Simulation summary

Compound & Space group & System & Theory & Result \\
\hline
Ti$_2$TaVO$_8$ & Pmm2 & under +4.5% shear between [100] and [001] & rSCAN & density of states within about 0.4 eV of the Fermi level 0.205 states/eV per atom; spin polarisation near the Fermi level 69.30 %; largest spin moment on one atom 1.455 μB \\
In$_3$Al$_3$NSb$_5$ & P3m1 & - & rev-vdW-DF2 & density of states within about 0.4 eV of the Fermi level 0.163 states/eV per atom \\
Pt3NiCu8 & Pmmm & -0.75% uniaxial strain along [100] & r2SCAN+rVV10 & density of states within about 0.4 eV of the Fermi level 0.547 states/eV per atom \\
ordered Sn$_{0.4375}$Ge$_{0.125}$Si$_{0.4375}$ & P3m1 & pressurized to 2 GPa & TPSS & density of states within about 0.4 eV of the Fermi level 0.163 states/eV per atom \\